DFT results

bare Ge(100), with buckled dimers (p(2×2)), C atom (bonded to 2 O and C, and to Ge of the surface) of intact adsorbed CF3COOH, coverage 0.78 per nm²
functional: r2SCAN+rVV10
length of the shortest carbon–oxygen bond: 1.38 Å
longest C-O bond distance: 1.40 Å
d_C-C: 1.53 Å
C(adsorbate)-Ge(surface) bond distance: 2.07 Å
z − z(top heavy atom of the adsorbate-free surface): 1.3 Å